{"compound": "V_Ga near the Al₂O₃/In₀.₅Ga₀.₅As(001) interface with As termination", "system": "depth 2.4 Å in In₀.₅Ga₀.₅As from interface 2, the lower (001) In₀.₅Ga₀.₅As face, As-terminated, in contact with Al₂O₃, bonded to 4 As", "method": "DFT (r2SCAN)", "remark": "one site in one model; one charge is only metastable; the defect moves or rebonds away from this site; the same calculation in HSE06 missed its lab check", "defect transition level (+1/0) above EV of In₀.₅Ga₀.₅As [eV]": 0.84}